Simulation summary

When the reaction O-H* + HfCl4 → O-HfCl3* + HCl on aminated (001) surface of monoclinic HfO2 with bridging NH2 and OH densities of 3.8 and 3.8 nm⁻², respectively (1.06 nm² surface unit cell, gas-phase pressure of 10 Pa) is calculated with transition-state theory on optB88-vdW//r2SCAN+rVV10 (remark: not checked against measurements; the slab has a lower form), the activation energy from the local Arrhenius slope for gaseous product desorption at 250 °C is 0.51 eV and the log10(k_des/s⁻¹) of the gaseous product at 250 °C is 10.8.
We ran r2SCAN+rVV10 on the reaction MoCl5 → MoCl4* + Cl* at a full inhibitor layer of CF3C2H4SH (bound by CF3C2H4SH → C3H4SF3* + ½ H2; 5.6 per nm²), less one molecule per cell, on bare TiN(100) (1.78 nm² cell) and found that its Bader partial charge on the reacting Ti atom in the transition-state structure is 1.95 e, its Bader partial charge on the reacting Mo atom in the transition-state structure is 1.87 e and its Bader partial charge on the reacting Cl atom in the transition-state structure is -0.69 e.